hydroxylated wurtzite ZnO(0001) with a bridging OH density of 5.6 × 10¹⁴ cm⁻², surface Zn atom (bonded to 3 O, and to O of the adsorbate; 1.2 Å below the adsorbate-free surface's top heavy atom) beside the adsorbed product of the step O-InMe(dmp)* + H2O → O-In(OH)(dmp)* + CH4 (earlier: InMe2(dmp) binds at O-H and loses Me as CH4; dmp = 3-dimethylaminopropyl), coverage 0.92 per nm²
functional: HSE06 ΔSCF on r2SCAN+rVV10 geometries
remark: its lab check passed, but had no case like this; the slab has an unscreened polarization field; the slab's own field lowers the top's lines by roughly 0.2 eV against the substrate's; its calibration, in a metal, may not carry over; the product may have lower forms
EB(Zn 2p3/2) (adsorbate-free surface E_vac = 0, calibrated to one experimental line): 1024.15 eV